Task: estimate the LAK on r²SCAN geometries result for an In atom (bonded to 7 O; to 6 O without the defect; 3.46 Å from the defect) at an O vacancy (charge +2; the missing O was bonded to 1 In, 1 Ga and 1 Zn; nearest metals In at 2.2 Å, Ga at 2.5 Å, Zn at 2.7 Å, Zn at 2.7 Å and In at 3.5 Å) in amorphous InGaZnO_x (In/Ga/Zn molar ratio 3/2/1) (remark: such values missed their lab check, which had only other elements; a learned potential made the glass).
Answer: ¹¹⁵In C_Q 134 MHz

Q: What does r2SCAN meta-GGA give for an In atom (neighbours O at 2.16, 2.20, 2.21, 2.22 and 2.49 Å; H at 1.81 Å; nearest metal Ga at 3.02 Å; 1.81 Å from the defect) at an O vacancy with one H 2.1 Å away (charge -1; as H on metal; the missing O was bonded to 1 In and 2 Ga; the metals nearest to the vacant site are Ga at 1.6 Å, Ga at 1.6 Å, In at 2.3 Å, Ga at 3.5 Å and Ga at 3.8 Å) in amorphous InGaZnO_x (In/Ga/Zn molar ratio 2/3/1) (remark: such values missed their lab check, which had only other elements; a learned potential made the glass; metals trap two of the electrons, and in HSE06 such forms are almost never as stable as charge +1)?
A: The ¹¹⁵In C_Q is -304 MHz and the EFG asymmetry parameter η is 0.28.

Q: What does HSE06 on r²SCAN geometries give for an In atom (bonded to 5 O and 1 H; to 5 O without the defect; 1.85 Å from the defect) at interstitial H (charge -1; as H on metal; nearest metals Zn at 1.6 Å, In at 1.9 Å, In at 3.1 Å, In at 3.3 Å and Zn at 3.5 Å) in amorphous InGaZnO_x (In/Ga/Zn molar ratio 2/1/3) (remark: such values missed their lab check, which had only other elements; a learned potential made the glass; usually not the lowest form at this charge)?
A: The ¹¹⁵In C_Q is -200 MHz.

Q: What does HSE06 on r²SCAN geometries give for an In atom (bonded to 6 O; 3.48 Å from the defect) at an O vacancy holding one H (charge +1; as H on metal; the missing O was bonded to 2 In, 1 Ga and 1 Zn; nearest metals Ga at 1.8 Å, Zn at 2.3 Å, In at 2.6 Å, In at 2.9 Å and In at 3.1 Å) in amorphous InGaZnO_x (In/Ga/Zn molar ratio 3/1/1) (remark: such values missed their lab check, which had only other elements; a learned potential made the glass)?
A: The ¹¹⁵In C_Q is 312 MHz.

Task: estimate the HSE06 on r²SCAN geometries result for an In atom (bonded to 5 O; to 6 O without the defect; 2.63 Å from the defect) at an O vacancy (charge +2; the missing O was bonded to 3 In; nearest metals In at 2.4 Å, In at 2.6 Å, In at 2.8 Å, In at 2.8 Å and Ga at 2.9 Å) in amorphous indium-gallium oxide (3:1 In:Ga) (remark: such values missed their lab check, which had only other elements; a learned potential made the glass).
Answer: ¹¹⁵In C_Q 257 MHz

Q: What does LAK on r²SCAN geometries give for an In atom (with a share of the trapped electrons; neighbours O at 2.11, 2.14, 2.23 and 2.51 Å; nearest metal Zn at 2.83 Å; 1.56 Å from the defect) at an O vacancy with one H 3.3 Å away (charge -1; as H on metal; the missing O was bonded to 2 In and 2 Zn; the metals nearest to the vacant site are In at 1.6 Å, Zn at 1.8 Å, Zn at 2.0 Å, Zn at 2.3 Å and Zn at 3.6 Å) in amorphous InGaZnO_x (In/Ga/Zn molar ratio 5/1/6) (remark: such values missed their lab check, which had only other elements; a learned potential made the glass; it may ionize in a larger cell; metals trap two of the electrons, and in HSE06 such forms are almost never as stable as charge +1)?
A: The ¹¹⁵In C_Q is 278 MHz and the EFG asymmetry parameter η is 0.44.

Task: estimate the r²SCAN with semicore states result for an In atom (bonded to 5 O at 2.08 to 2.28 Å) in amorphous InGaZnO_x (In/Ga/Zn molar ratio 1/1/4) (sample 6, generated by quenching, no defect introduced) (remark: such values missed their lab check, which had only other elements; a learned potential made the glass).
Answer: ¹¹⁵In C_Q 196 MHz

Task: estimate the r2SCAN meta-GGA result for an In atom (bonded to 5 O; to 6 O without the defect; 3.08 Å from the defect) at interstitial H (charge -1; as a hydroxyl; nearest metals In at 2.6 Å, In at 2.7 Å, In at 2.7 Å, In at 3.0 Å and In at 3.1 Å) in amorphous indium-zinc oxide (5:1 In:Zn) (remark: such values missed their lab check, which had only other elements; a learned potential made the glass; it may ionize in a larger cell; metals trap two of the electrons, and in HSE06 such forms are almost never as stable as charge +1; includes a lasting rearrangement of the glass; the sign means little, as η is near 1).
Answer: ¹¹⁵In C_Q 182 MHz and EFG asymmetry parameter η 0.91